{"compound": "(001)-oriented polar orthorhombic Hf0.5Zr0.5O2 (space group Pca2_1) between short-circuited oxygen-terminated RuO2(100) electrodes", "system": "8 cation planes thick, ordered alloy, rutile RuO2 strained to fit the film, abrupt single-domain model, polarization counted from cubic fluorite, with 1/2 H added for each outermost cation at its top interface, polarized toward the top interface, at the interface that the polarization points toward", "method": "r2SCAN+rVV10", "remark": "not checked against measurements; an electrode reconstructed; the film reconstructed here", "N_contacts/A for Hf(film)–Ru(electrode) [per nm²]": 6.3, "shortest contact distance between film Hf and electrode Ru atoms [angstrom]": 2.73, "mean contact distance between the film's hafnium and the electrode's ruthenium atoms [angstrom]": 3.26, "N_contacts/A for Zr(film)–Ru(electrode) [per nm²]": 6.3, "shortest contact distance between film Zr and electrode Ru atoms [angstrom]": 2.77, "mean contact distance between the film's zirconium and the electrode's ruthenium atoms [angstrom]": 3.18}